diamond cubic elemental silicon [Fd3̄m], substitutional gold atom complexed with a substitutional selenium atom by HSE06 => transition level above valence band (+2/+1) 0.01 eV, transition level below conduction band (+2/+1) 1.13 eV, transition level above valence band (+1/0) 0.52 eV, transition level below conduction band (+1/0) 0.62 eV, transition level above valence band (0/-1) 0.96 eV, transition level below conduction band (0/-1) 0.18 eV
hcp yttrium(101̄1) [P6₃/mmc], Y termination above Y by r2SCAN => work function 3.1 eV [experiment: Y (P63/mmc): work function 2.98 eV]
D023 hafnium trialuminide(114), HfAl₃ termination above HfAl₃ by r2SCAN => outer atoms move out from slab middle (Hf) -0.07 Å
baddeleyite (zirconium(IV) oxide), carbon replacing oxygen complexed with lanthanum replacing zirconium by HSE06 (remark: the host may rearrange around C_O(+4)) => binding energy (positive if they attract) (C_O(+4) + La_Zr(-1) → C_O–La_Zr(+3)) 1.38 eV
rhombohedral SrZr₄(AsO₄)₆ [R3̄], nitrogen replacing oxygen, 18f site at (0.01, 0.18, 0.09), most favorable growth conditions for the defect by r²SCAN with HSE06 band edges => formation energy with Fermi level at valence band top (charge +1) 2.56 eV, formation energy with Fermi level at valence band top (charge 0) 4.13 eV, formation energy with Fermi level at valence band top (charge -1) 6.93 eV
wurtzite aluminium nitride [P6₃mc], boron replacing aluminum complexed with a nitrogen monovacancy by HSE06 (remark: B_Al–v_N can rearrange into a lower defect) => transition level above valence band (+3/+2) 1.36 eV, transition level below conduction band (+3/+2) 4.24 eV, transition level above valence band (+2/+1) 1.42 eV, transition level below conduction band (+2/+1) 4.18 eV, transition level above valence band (+1/0) 4.64 eV, transition level below conduction band (+1/0) 0.96 eV
cubic Sc2O3 [Ia-3], Mg on Sc's site next to a vacancy of Sc by HSE06 (remark: another spin is within 0.1 eV) => net spin moment (charge 0) 0 μB
tetragonal SrPdF₄(112) [I4/mcm], F termination above 2 F by r2SCAN => filled surface states above valence top 0.56 eV, tensile surface stress averaged over directions -0.2 N/m
orthorhombic SrThBr₆ [Pmma], strontium interstitial by r²SCAN+rVV10 with HSE06 band edges (remark: further charges may be stable) => transition level above valence band (+2/+1) 3.04 eV, transition level below conduction band (+2/+1) 0.77 eV
orthorhombic lanthanum monosilicide (LaSi) [Cmcm], (010)-oriented surface, La termination above 2 Si by r2SCAN => tensile surface stress averaged over directions 0.3 N/m
orthorhombic LaYO3 [Pnma], interstitial H by HSE06 (remark: further charges may be stable) => transition level above valence band (+1/-1) 3.74 eV, transition level below conduction band (+1/-1) 2.59 eV
tetragonal Cs₂YbCl₄(001) [I4/mmm], Cl termination above Cs, from the bulk band edges by HSE06 (remark: The ionisation energy lies outside the usual range, so it may be wrong) => electron affinity 0.7 eV
monoclinic Ca₁₁Al₁₄O₃₂ [C2] by r2SCAN => volume 15 Å³ per atom
alpha-trisilicon tetranitride, nitrogen on the silicon site, crystallographic site 6c, frac. coords. [0.08, 0.51, 0] by HSE06 (remark: further charges may be stable) => zero phonon line (electron capture at charge 0) 3.23 eV, relaxation energy (electron capture at charge 0) 0.51 eV, mean phonon energy (electron capture at charge 0) 127 meV, classical barrier to nonradiative capture (electron capture at charge 0) 3.64 eV, emission peak if radiative (electron capture at charge 0) 2.72 eV, emission width at 300 K (electron capture at charge 0) 0.60 eV
rutile (titanium(IV) oxide), cobalt replacing titanium by r²SCAN with HSE06 band edges => unpaired electrons (charge +1) 2, unpaired electrons (charge 0) 1, unpaired electrons (charge -1) 0.00, unpaired electrons (charge -2) 3, unpaired electrons (charge -3) 2
monoclinic InSbS [C2/m], electron self-trapping by r²SCAN+rVV10 (remark: no self-trapped carrier was found) => trapping energy 0.00 eV
olivine-type Mg₂GeSe₄, antimony replacing germanium by r²SCAN with HSE06 band edges => emission width at 300 K (hole capture at charge 0) 0.36 eV
orthorhombic BiGaO₃(012) [Pcca], 2 O termination above BiGa, from the bulk band edges by r2SCAN => ionization potential 6.5 eV
β-gallium sesquioxide, migration of the zirconium interstitial, +4 charge state by r2SCAN (remark: In r2SCAN a form with the displaced host atom further from the guest, or the host further rearranged, lies up to 0.2 eV below the lowest compact form) => migration barrier (along [0 1 0]) 1.42 eV, upper bound on the migration barrier (within the (1 0 0) plane) 2.01 eV, upper bound on the migration barrier (in all three dimensions) 2.35 eV
SrMgSi2 [Pnma], (001) surface, ending in half a plane of Mg over Mg and Si by r2SCAN => work function 3.7 eV
orthorhombic scandium orthotantalate (ScTaO₄) [Pnc2], magnesium replacing scandium by HSE06 (remark: further charges may be stable) => transition level above valence band (+1/-1) 0.98 eV, transition level below conduction band (+1/-1) 4.26 eV
triclinic C₅H₈NO₈PSr₂ [P1̄] by r²SCAN+rVV10 => exfoliation energy 23.1 meV/Å², exfoliation energy 22 meV/atom, layer ionisation energy 6.19 eV, layer electron affinity 1.25 eV
Ruddlesden–Popper Sr₃Ti₂O₇ [I4/mmm], titanium interstitial by HSE06 (remark: further charges may be stable) => transition level above valence band (+1/0) 3.46 eV, transition level below conduction band (+1/0) 0.00 eV
Mg2InPN4 [Pmn21], Mg vacancy by r²SCAN with HSE06 band edges => zero phonon line (electron capture at charge -1) 1.47 eV, relaxation energy (electron capture at charge -1) 0.74 eV, mean phonon energy (electron capture at charge -1) 75 meV, lower bound on the Huang Rhys factor (electron capture at charge -1) 9.8, classical barrier to nonradiative capture (electron capture at charge -1) 0.18 eV, emission peak if radiative (electron capture at charge -1) 0.74 eV
triclinic Ca(H₂SO₄)₂(HSO₄)₂(010) [P1̄], 2 H (out of H₂O₂) termination above 2 O (out of H₂O₂) and O, from the bulk band edges by r²SCAN+rVV10 => electron affinity 2.1 eV
Ni3Sn-type MoRh₃(101̄1), 2 Rh termination above MoRh by r2SCAN => outer atoms move out from slab middle (Rh) -0.12 Å
tetragonal YScSb(100) [P4/nmm], YScSb termination above YScSb by r2SCAN => work function 3.4 eV
orthorhombic AuTe₂Cl(010) [Cmcm], Cl termination above 2 Te by r²SCAN+rVV10 => outer atoms move out from slab middle (Cl) -0.16 Å
tetragonal ordered Cd₀.₅Zn₀.₅GeP₂ [I4̄], cadmium on the zinc site, in the growth environment that most promotes this defect by r²SCAN with HSE06 band edges => formation energy with Fermi level in mid gap 0.01 eV
wurtzite GaN [P63mc], Zn on Ga's site next to a vacancy of Ga by HSE06 (remark: Zn_Ga–v_Ga can rearrange into a lower defect; another spin is within 0.1 eV) => net spin moment (charge -1) 3 μB
Ba3(BO3)As [P63/mmc], (11-24) surface, ending in BaO over BaBOAs by r2SCAN => outer atoms move out from slab middle (Ba) -0.10 Å, outer atoms move out from slab middle (O) 0.11 Å
BaCa4Cu2N4 [P4/ncc], (001) surface, ending in 4 Ca over 4 N, from the bulk band edges by r2SCAN => ionization potential 2.2 eV